Calculated properties

* H interstitial near the amorphous HfO<sub>2</sub>/amorphous InGaZnO<sub>4</sub> interface, site in a-InGaZnO<sub>4</sub> at 1.0 Å from interface no. 2, bound to 1 O in the +1 state and to 1 Hf plus 1 In in the -1 state, Fermi energy at the a-InGaZnO<sub>4</sub> valence band edge, vs. H<sub>2</sub> molecules: r2SCAN (remark: one site in one model; includes a wider rearrangement of the stack; not checked against measurements) E<sub>form</sub>(q = -1) 3.28 eV
* freestanding anatase (I41/amd) TiO<sub>2</sub> (001) slab with 6 cation layers, 2 by 2 cell, each surface having taken up 6 H<sub>2</sub>O for every 57 Å²: r2SCAN+rVV10 (remark: not checked against measurements; some molecules are loosely bound and turn easily; sensitive to the arrangement of H) avg. cation Bader charge, cation layer no. 1 from higher-vacuum-level surface 2.36 e, avg. cation Bader charge, cation layer no. 2 from higher-vacuum-level surface 2.36 e, avg. cation Bader charge, cation layer no. 3 from higher-vacuum-level surface 2.36 e, avg. cation Bader charge, cation layer no. 4 from higher-vacuum-level surface 2.36 e, avg. cation Bader charge, cation layer no. 5 from higher-vacuum-level surface 2.36 e, avg. cation Bader charge, cation layer no. 6 from higher-vacuum-level surface 2.36 e
* gas-phase abstraction Ru(cymene)(tmm) + CH3 → Ru(cyclo[C(C(CH3)2)CHCHC(CH3)CHCH])(tmm) + CH4, cymene: p-cymene, tmm: trimethylenemethane: ωB97X-D3(BJ) Hirshfeld partial charge on the Ru atom of the first product 0.34 e, length of the new carbon–hydrogen bond in the second reaction product 1.10 Å, C–H Mayer bond order in the second product (new bond) 1.00, net charge on C in the second product from Hirshfeld population analysis -0.17 e
* the gas-phase dissociation InMe3(SMe2) → InMe2(SMe2) + CH3: PBE0-D3(BJ)//ωB97X-D3(BJ) (remark: not checked against measurements) bond dissociation energy (BDE) at 0 K 2.70 eV
* Al(CH<sub>3</sub>CH(CH<sub>2</sub>)CH<sub>3</sub>)3F* → Al(CH<sub>3</sub>CH(CH<sub>2</sub>)CH<sub>3</sub>)2F* + CH<sub>3</sub>CH(CH<sub>2</sub>)CH<sub>3</sub>* on the Al-terminated RuAl(100) surface: rev-vdW-DF2 (remark: this method puts whole depositions too far uphill) reaction energy relative to isolated adsorbed species, without coadsorbate interactions -0.32 eV
* amorphous SiO<sub>2</sub> (densified), reaction Si-O + H2O → Si-OH + H-O of one molecule with one Si-O bond, one bond selected for low E<sub>product</sub>, r = 1.64 Å, θ(Si–O–Si) = 123°, nearest neighbors of attacked Si: 4 O, of leaving O: 2 Si: r2SCAN+rVV10 (remark: the glass is a bond-switching model) calculated Γ-point band gap of the cell before the molecule is introduced 6.28 eV, calculated HOMO–LUMO gap of the reactant-complex cell at Γ 5.88 eV, calculated zone-center band gap of the transition-state supercell 5.96 eV, calculated HOMO–LUMO gap of the product cell at Γ 6.13 eV
* amorphous Ta2O5 with 4.7 OH per nm², reaction Ru(tmm)(CO)3 → Ru(tmm)(CO)2* + CO (Ru(tmm)(CO)3 = tricarbonyl(trimethylenemethane)ruthenium), 1.27 nm² cell, gas at 10 Pa: transition-state theory on r2SCAN+rVV10 (remark: this method missed its lab check on sticking probabilities; one patch of a glass that a learned potential made; the slab has a lower form) log₁₀ of the net reaction rate per surface site (s⁻¹) at 150 °C, side reactions ignored -9.7, log₁₀ of the net reaction rate per surface site (s⁻¹) at 250 °C, side reactions ignored -8.0, log₁₀ of the net reaction rate per surface site (s⁻¹) at 350 °C, side reactions ignored -6.9, log₁₀ of the net reaction rate per surface site (s⁻¹) at 450 °C, side reactions ignored -6.0
* gas-phase ion-pair formation e⁻ + SnCpCl3 → SnCpCl2⁺ + Cl⁻ + e⁻: PBE0-D3(BJ)//ωB97X-D3(BJ) (remark: not checked against measurements) 0 K thermochemical threshold energy 7.37 eV